Simulation summary

diamond cubic elemental silicon, gold–fluorine complex (Au_Si–F_i), charge -1, spin 1/2, about Cs symmetry, nucleus: Si with 3 Si at 2.31 to 2.33 Å and 1 Au at 2.34 Å, 4.03 Å from the atom with the most spin, mean of 2 alike
functional: r²SCAN on HSE06 geometries
remark: sensitive to the k-mesh
spin density integrated over the atom's Voronoi cell: 0.059 electrons

monoclinic HfO2 [P21/c], vacancy of O next to a vacancy of O, charge -1, spin 1/2, on the O site with 4 Hf at a mean 2.20 Å and the O site with 4 Hf at a mean 2.20 Å, about Ci symmetry, nucleus: Hf with 7 O at 2.02 to 2.25 Å, 3.91 Å from the atom with the most spin, mean of 2 alike
functional: r²SCAN on HSE06 geometries
spin density integrated over the atom's Voronoi cell: 0.001 electrons

α-quartz silicon(IV) oxide, carbon dopant on an oxygen site (C_O), charge +1, spin 1/2, about C1 symmetry, nucleus: Si with 3 O at 1.58 to 1.86 Å and 1 C at 1.84 Å, part of the defect, 1.84 Å from the atom with the most spin
functional: HSE06
remark: this charge is never the stable one
spin density integrated over the atom's Voronoi cell: 0.019 electrons
atomic s spin population ρs (PAW sphere): -0.006 electrons
net p-electron spin within the atom's projector augmented-wave sphere: -0.001 electrons
d contribution to the site's PAW-sphere spin magnetisation: 0.009 electrons

β-Si3N4 [P63/m], Sb on N's site, charge -1, spin 1/2, on the N site with 3 Si at a mean 1.74 Å, about Cs symmetry, nucleus: Si with 3 N at 1.76 to 1.83 Å and 1 Sb at 2.36 Å, with the most spin
functional: DD-PBE0 on HSE06 geometries
remark: this charge is never the stable one
spin density integrated over the atom's Voronoi cell: 0.339 electrons

4H-carborundum [P63mc], carbon vacancy (V_C), 4H polytype, charge +1, spin 1/2, on the quasi-cubic site of C, about Cs symmetry, nucleus: Si with 4 C at 1.88 to 1.89 Å, 5.1 Å from the atom with the most spin
functional: PBEsol on HSE06 geometries
spin density integrated over the atom's Voronoi cell: 0.007 electrons

zinc-blende SiGe [F-43m], vacancy of Ge, an ordered alloy, charge -1, spin 1/2, about Cs symmetry, nucleus: Si with 4 Ge at 2.40 to 2.43 Å, 4.14 Å from the atom with the most spin
functional: r²SCAN on HSE06 geometries
remark: a lower, rearranged state exists; the state is in doubt; the ground state is unsure
spin density integrated over the atom's Voronoi cell: 0.038 electrons

zinc-blende GaAs [F-43m], N on As's site next to a vacancy of Ga, charge -2, spin 1/2, about C1 symmetry, nucleus: Ga with 4 As at 2.44 to 2.47 Å, 2.44 Å from the atom with the most spin
functional: PBEsol on HSE06 geometries
spin density integrated over the atom's Voronoi cell: 0.010 electrons

zinc-blende gallium monophosphide, gallium vacancy (V_Ga), charge 0, spin 3/2, about Td symmetry, nucleus: Ga with 4 P at 2.36 to 2.38 Å, 2.36 Å from the atom with the most spin, mean of 12 alike
functional: DD-PBE0 on HSE06 geometries
spin density integrated over the atom's Voronoi cell: 0.016 electrons